Computed values

Formula; Space group; System; Method; Remark; Energy relative to the unstrained cell [meV/atom]
ordered W0.5Mo0.5Al5; P312; +2.25% [11-20]/[1-100] shear strain; PBEsol; doubtful; 2.141